DFT results

- Zr₃Ru₂OsB₃ (Amm2, no. 38), (021) face: r²SCAN surface formation energy 2.90 J/m^2
- Bi9Sn8Te9 (C2/m), (100) surface: r²SCAN+rVV10 surface formation energy 0.30 J/m^2
- TlUVO₆ (P2₁/c, no. 14), (100) face: r²SCAN surface formation energy 0.17 J/m^2
- Nb₄Os₄SnSb₃ (P4̄3m, no. 215), (221) face: r²SCAN surface formation energy 2.05 J/m^2